At the optB88-vdW//rev-vdW-DF2 level, Sc(Me-amd)3 adsorbed on Al/Sc-terminated Al3Sc(111) precovered with 15.3 Al per nm² (2.03 nm² cell, Me-amd: N,N'-dimethylacetamidinate) (remark: the same calculation in rev-vdW-DF2 missed its lab check on clean surfaces; the surface itself rearranges; the layer rearranges into a higher form than its reference, and a lower one may exist) shows an Ead (negative = bound) of -3.43 eV.
According to HSE06-D3(BJ)//r2SCAN+rVV10, the reaction H2O(g) + H* → OH* + H2(g) (exchange with a surface group; the molecule's H atom bonds to the surface group's H atom, and the rest of the molecule stays on the surface) at a surface In atom on InN (11-20) surface, otherwise clean (cell cross-section 1.40 nm² parallel to the surface) (remark: not checked against measurements) has an adsorption energy before reaction (negative if bound) of -1.47 eV, an overall reaction energy, from separated reactants to separated products of 0.31 eV, an energy of the adsorbed products relative to the separated reactants, before desorption of 0.15 eV and a desorption energy of the gaseous product of 0.16 eV.
At the DFT-r2SCAN level, (111)-twinned MnP-type NiSi with Si replaced by C at the twin boundary (solute coverage 0.88 atoms/nm²) shows a smallest distance between an carbon atom and any silicon atom of 1.90 Å, a smallest distance between an carbon atom and any nickel atom of 2.04 Å and a Δδn (normal expansion, relative to clean GB) of -0.08 Å.
At the harmonic transition-state theory on RPBE//rev-vdW-DF2 level, the reaction Ta((CH3)3CN)(N(CH3)2)2(NH)* + H* → Ta((CH3)3CN)(N(CH3)2)(NH)* + HN(CH3)2* on N-terminated ε-TaN(10-11) shows a log10(kf/s⁻¹) at 200 °C, per site at unit coverages of -13.3, a log10(kf/s⁻¹) at 300 °C, per site at unit coverages of -8.8, a log10(kf/s⁻¹) at 400 °C, per site at unit coverages of -5.6 and a log10 of the reverse rate coefficient in s⁻¹ per surface site at 300 °C, for unit coverages of the reacting species of -14.9.
According to TASK, P on C's site with added H near the interface of SiO2 on the polar faces of 4H-SiC (3.8 Å into the 4H-SiC from interface 1, the Si face, (0001), of 4H-SiC against SiO2) (remark: one site in one model; the passivant doesn't stay bonded at the defect; the same calculation in HSE06 missed its lab check) has a (+2/0) charge transition level above the VBM of 4H-SiC of 1.06 eV.
At the r2SCAN+rVV10 level, Nb_n (n = 2) on bare rutile-phase TiO2(110) (remark: depends on the slab's thickness; this method missed its lab check; reactions weren't searched for, so a lower one may exist) shows a relative energy of the surface-bond-cleaving geometry versus the lowest-lying intact geometry of -1.70 eV.
According to DD-PBE0, Si self-diffusion along the Σ5 (001) twist grain boundary in diamond-cubic Si (charge 0) (remark: not checked against measurements; not relaxed in its magnetic state) has an activation energy difference relative to bulk diffusion, along the easiest direction of -0.88 eV.
According to rev-vdW-DF2, MoOF4 adsorbed on CH3-precovered Mo(110) with 7.1 CH3 per nm² (1.12 nm² of surface per periodic cell) (remark: this method missed its lab check on clean surfaces; the layer rearranges into a higher form than its reference, and a lower one may exist) has an Ead (negative = bound) of -1.82 eV.
At the rev-vdW-DF2 level, CHOH on Ru(0001) with 1.9 chd nm⁻² preadsorbed (1.59 nm² cell, chd: 1,3-cyclohexadiene) (remark: this method missed its lab check on clean surfaces; an adsorbed state may be short-lived) shows an E_f [CH4(g)/H2O(g)/H2(g) reference] of 1.25 eV.
At the r2SCAN on a learned potential's geometries level, an added carbon atom in amorphous Al60Ti40 (ensemble average over cells) (remark: a learned potential made the glass; too high, as those sites weren't relaxed in DFT) shows a median of E_site − E_min over the other sites of 1.63 eV.
At the RPBE on r2SCAN+rVV10 geometries level, a shorted metal-ferroelectric-metal structure of Pca2_1 Hf0.5Zr0.5O2(001) with O-terminated IrO2(100) as top and bottom electrodes (8 cation planes thick, ordered alloy, rutile IrO2 strained to fit the film, abrupt single-domain model, polarization counted from cubic fluorite, with 1/2 O added and 1/2 H added for each outermost cation at its top interface, polarized toward the top interface) (remark: not checked against measurements; sensitive to spin) shows an internal electric field along the film normal (positive along the polarization) of 0.7 MV/cm.
According to r2SCAN+rVV10, H-terminated 4H-SiC(0001) (one H per top Si) with 1.0 H per nm² replaced by Cl (simulation cell with a 0.98 nm² cross-section parallel to the surface) (remark: on the hexagonally stacked one of this polytype's two terraces) has a back bonds broken per computational cell of 0.